r2SCAN run on monoclinic HfO2 in P21/c, Al on Hf's site next to interstitial Cu, charge 0 (remark: such values missed their lab check, which had only other elements) finished: Hf 4f E_B(defective) − E_B(pristine) in the initial-state picture for an atom 3.8 Å from the defect centre = 0.07 eV